Calculated properties

The (001) surface of Ca4Cd3ZnHf8O24 in P-1, #2 was studied in the study of adsorption in HSE06 (starting from r²SCAN's structures), where its adsorption energy E_ads of F at the HSE06 level equals 2.47 eV.
Pb3SnO6 in R3, #146 was studied in DFT (r2SCAN), where its bulk modulus B equals 112 GPa.
Sc3Ti4WN8 in I4/mmm, #139 was studied in DFT (r2SCAN), where its total magnetic moment per atom equals 0.00 μ_B/atom.
Within r²SCAN+rVV10, BaLaH2OF in P4/nmm, #129 is found to have a density of 4.88 g/cm³, a ΔE vs. competing phases of 41 meV/atom and a cohesive energy of the solid of 4.88 eV atom⁻¹.
Ba15GdSc16O40 in Pm, #6 was studied in DFT (r2SCAN) (remark: the magnetic order is undecided), where its total magnetic moment per atom equals 0.08 μ_B/atom.
LiMg4SbTe3 in R3m was studied in r²SCAN+rVV10, where its formation energy equals -0.86 eV atom⁻¹.
Hf2Zr4Pb2SnC4 in P-6m2, #187 was studied in DFT (r2SCAN), where its average volume per atom equals 17.5 Å³/atom.
The (100) surface of Ni3(HNO3)2(NO3)6 in P21/c, #14 was studied in r²SCAN+U+rVV10, where its E_vac − E_VBM equals 7.80 eV.
Within r²SCAN+rVV10, the (001) surface of LiInZr2S6 in I41/amd is found to have an E_vac − E_VBM of 6.26 eV.
MgTi2O2(AsO4)2 in P21/c, #14 was studied in r²SCAN+rVV10, without spin-orbit coupling, over all directions, where its average electron effective mass equals 8.46 m_0.
Within r²SCAN+U, tricalcium divanadate in C2/m, #12 is found to have a density of 3.45 g/cm³ and a ΔE vs. competing phases of 0 meV/atom. Measurements on Ca3V2O8 (II, trigonal, R3c) find a density of 3.172 g/cm³.
Li2Mg3SnP4 in I-42m, #121 (start: r²SCAN) was studied in GW (G0W0@r²SCAN), where its calculated electronic band gap equals 2.67 eV.
Within DFT (r2SCAN), SrLa12Sn2TcO24 in R3, #146 is found to have a bulk modulus B of 109 GPa.
Within r²SCAN+rVV10, HfRe2N6 in C2/m is found to have a density of 8.35 g/cm³, a ΔE vs. competing phases of 206 meV/atom and a cohesive energy of the solid of 6.04 eV atom⁻¹.
Within DFT (r2SCAN), the (010) surface of TiNbCoNiSi2 in Pmc21, #26 (NM calculation) is found to have a γ_surf of 2.85 J m⁻².
Within r²SCAN+rVV10, the (10-14) surface of Rh2Si3Te3 in R-3, #148 is found to have a γ_surf of 1.09 J m⁻².
KCaSbO4 in Pbcn, #60 was studied in DFT (r2SCAN), where its average volume per atom equals 14.8 Å³/atom.
Within hybrid DFT (HSE06), BeCN2 in Cmc21, #36 is found to have a calculated minimum direct band gap of 3.48 eV.
Nd3YSe6 in R3, #146 was studied in hybrid DFT (HSE06) (remark: 4f levels left out), where its calculated minimum direct band gap equals 3.04 eV and its bandgap calculated with spin–orbit coupling (SOC) equals 2.69 eV.
Within DFT (r2SCAN), an interstitial Cu atom (Cu_{i}) in gadolinium zirconate pyrochlore is found to have a Cu–host binding energy for a single guest atom of -3.70 eV, a relaxation volume of one Cu interstitial of 5.5 Å^3 and a total magnetic moment of the cell with one extra Cu atom relative to the pristine cell of 1 μ_B.
The (103) surface of PZT 75/25 in I4mm, #107 was studied in DFT (r2SCAN), where its γ_surf equals 0.96 J m⁻².
PrOI in P4/nmm was studied in DFT (r2SCAN) (remark: 4f moments left out), where its total magnetic moment per atom equals 0.00 μ_B/atom.
Within the study of doping limits (r²SCAN, against HSE06's band edges), hexagonal-diamond Ge in P63/mmc is found to have an E_CBM − E_pin for n-type doping of -0.68 eV, a lowest Fermi level attainable by p-type doping, referenced to the VBM of -1.73 eV and a lesser of the p-type doping limit above EV and the n-type doping limit below EC of -1.73 eV.
Within DFT (r2SCAN), the (110) surface of CsCl-type MgRh in Pm-3m is found to have a γ_surf of 1.71 J m⁻².